## Ti-for-Si substitution at the (011) twin boundary of MnP-structure NiSi, boundary loaded with 1.51 solute atoms per nm²
r2SCAN results
remark: the solute's site lies off the boundary plane
shortest Ti-Ni distance: 2.37 Å
shortest Ti-Si distance: 2.70 Å
Bader charge of the Ti solute: 1.46 e
expansion normal to the boundary, relative to the clean one: 0.10 Å